Simulation summary

LDA run on AlNi (10-10) (space group R-3m, no. 166), film 8.7 angstroms in thickness finished: DOS near E_F (about ±0.2 eV) = 0.574 states/eV per atom
r2SCAN run on TiZrHfN3 (space group P3m1, no. 156) finished: DOS near E_F (about ±0.2 eV) = 0.343 states/eV per atom
PBE run on MgZn (space group C2/m), (001) surface, 4.6 Å film finished: DOS near E_F (about ±0.2 eV) = 0.493 states/eV per atom
PBE run on ordered Ge2.5Si0.5C (space group P3m1, no. 156) finished: DOS near E_F (about ±0.2 eV) = 0.120 states/eV per atom
PW91 run on ordered Hf0.5Zr0.5 (11-20) (space group P-6m2, no. 187), film 6.3 angstroms in thickness (remark: doubtful) finished: DOS near E_F (about ±0.2 eV) = 1.102 states/eV per atom
PBE+D3(BJ) run on Al (space group Fm-3m), (110) surface, 5.7 Å film (remark: doubtful) finished: DOS near E_F (about ±0.2 eV) = 0.443 states/eV per atom
RPBE run on NiRuSi2 (110) (space group P4/mmm, no. 123), film 8.2 angstroms in thickness finished: DOS near E_F (about ±0.2 eV) = 0.554 states/eV per atom
r2SCAN run on SbTaSe4 (space group Cm, no. 8), nanosheet, layer number N = 1 finished: DOS near E_F (about ±0.2 eV) = 0.278 states/eV per atom